When ZnInGaS4 (space group I-4) (temperature: 300, doping: 19) is calculated with r2SCAN, the electron inertial (conductivity) effective mass at 300 K for n = 10¹⁹ cm⁻³ is 0.26 mₑ, the n-type complexity factor Nv*K* at 300 K and n = 10¹⁹ cm⁻³ is 0.9, the maximum n-type power factor along the best axis at 300 K (τ = 10 fs) is 2.1 μW/(cm K²), the hole inertial (conductivity) effective mass at 300 K for p = 10¹⁹ cm⁻³ is 1.29 mₑ, the p-type complexity factor Nv*K* at 300 K and p = 10¹⁹ cm⁻³ is 6.1 and the doping-optimized p-type power factor along the most favorable axis at 300 K for a 10 fs scattering time is 32.1 μW/(cm K²).